Simulation summary

At the DFT (PBE) level, intermetallic TiCoIrAl (P4mm) shows a heat of formation of -0.73 eV atom⁻¹. According to PET-OMat-S (machine-learned potential), magnesium mercury telluride (Mg5HgTe6) (P3m1) has a heat of formation of -0.76 eV atom⁻¹. At the PBE+rVV10L level, hafnium niobium germanide (HfNbGe4) (F222) (remark: doubtful: it includes the strain energy of another functional's geometry) shows a heat of formation of -0.43 eV atom⁻¹. According to PBEsol+D3(BJ), AuIn4 (Ccce) (remark: doubtful: it includes the strain energy of another functional's geometry) has a heat of formation of -0.08 eV atom⁻¹. At the DFT (PBE) level, chromium iron oxide (CrFeO3) (R3c) shows a heat of formation of -1.63 eV atom⁻¹. According to PET-OMat-S (machine-learned potential), Fe3Co10Pt (P3m1) has a heat of formation of 0.05 eV atom⁻¹. According to DFT (PBEsol), B5AlP4As2 (Cm) has a heat of formation of -0.18 eV atom⁻¹. At the r²SCAN+D4 level, CuSe (P63mc) (remark: doubtful: it includes the strain energy of another functional's geometry) shows a heat of formation of -0.16 eV atom⁻¹. In the lab, CuSe (α, P63/mmc) shows a formation enthalpy of -39.5 kJ/mol, or -0.2047 eV/atom (298 K). At the MACE-MPA-0 (machine-learned potential) level, titanium molybdenum hydride (TiMoH) (Cm) shows a heat of formation of -0.19 eV atom⁻¹. At the LAK level, PtCuAl5 (Cm) (remark: doubtful: it includes the strain energy of another functional's geometry) shows a heat of formation of -0.32 eV atom⁻¹. At the rev-vdW-DF2 level, manganese nickel sulfide (MnNiS2) (R3m) (remark: not the ground state) shows a heat of formation of -0.54 eV atom⁻¹. According to DFT (PBEsol), vanadium niobium oxide (VNbO4) (Cmmm) has a heat of formation of -2.59 eV atom⁻¹. According to DFT (LDA), molybdenum arsenide (Mo5As4) (I4/m) (remark: doubtful: it includes the strain energy of another functional's geometry) has a heat of formation of -0.31 eV atom⁻¹. At the DFT (r2SCAN) level, TlSe-type TlInS2 shows a heat of formation of -0.70 eV atom⁻¹. According to DFT (PBEsol), RhCu (P3m1) has a heat of formation of 0.06 eV atom⁻¹. At the DFT (PBEsol) level, Cd2PCl (P3m1) (remark: doubtful) shows a heat of formation of -0.33 eV atom⁻¹. At the MACE-MPA-0+D3(BJ) (machine-learned potential) level, cubic perovskite YAlO3 shows a heat of formation of -3.46 eV atom⁻¹. As measured, YAlO3 (perovskite, Pnma) has a formation enthalpy of -1813.4 kJ/mol (298 K). According to DFT (r2SCAN), lanthanum aluminum oxide (LaAlO3) (Imma) (remark: doubtful: it includes the strain energy of another functional's geometry) has a heat of formation of -3.69 eV atom⁻¹. Measurements on La2Al2O6 (R-3c) find a formation enthalpy of -3588 kJ/mol, or -3.7185 eV/atom (298 K). At the DFT (PBE) level, Lu2NbVO8 (I-4) (remark: doubtful: it includes the strain energy of another functional's geometry) shows a heat of formation of -3.02 eV atom⁻¹. According to PET-OMat-S (machine-learned potential), intermetallic TiWCo3Ni3 (Pmm2) has a heat of formation of -0.22 eV atom⁻¹. At the DFT (PBEsol) level, PdSe (F-43m) shows a heat of formation of -0.07 eV atom⁻¹. At the MACE-MPA-0 (machine-learned potential) level, rubidium tantalum oxide (RbTaO3) (R3m) shows a heat of formation of -2.72 eV atom⁻¹. According to optB88-vdW, Zn4P3 (R-3m) (remark: doubtful: it includes the strain energy of another functional's geometry) has a heat of formation of 0.10 eV atom⁻¹. At the PBE+D3(BJ) level, CuCl (Pm-3m) shows a heat of formation of -0.04 eV atom⁻¹. In experiments on CuCl (F-43m), the formation enthalpy is -137.2 kJ/mol, or -0.711 eV/atom. According to PW91, intermetallic RuCoNiAl6 (Imm2) (remark: doubtful: it includes the strain energy of another functional's geometry) has a heat of formation of -0.38 eV atom⁻¹. At the DFT (PBEsol) level, lanthanum nickel manganese sulfide (La2NiMnS6) (Fm-3m) shows a heat of formation of -1.22 eV atom⁻¹. According to DFT (PBEsol), tantalum titanium molybdenum carbide (Ta2TiMoC2) (P3m1) has a heat of formation of -0.56 eV atom⁻¹. At the DFT (PBEsol) level, hafnium chromium antimonide (HfCrSb2) (P-3m1) (remark: not the ground state) shows a heat of formation of -0.19 eV atom⁻¹. At the DFT (PBEsol) level, Cd3Hg3S5Se (P3m1) shows a heat of formation of -0.39 eV atom⁻¹. At the PET-OMAD-S (machine-learned potential) level, Ga3AlN3As (P3m1) shows a heat of formation of -0.46 eV atom⁻¹. At the PET-MAD-S 1.6+D3(BJ) (machine-learned potential) level, Cs2AgSbBr6 double perovskite (Fm-3m) shows a heat of formation of -1.42 eV atom⁻¹. At the PBE+U level, Mn4Nb2O9 (P-3c1) shows a heat of formation of -2.54 eV atom⁻¹.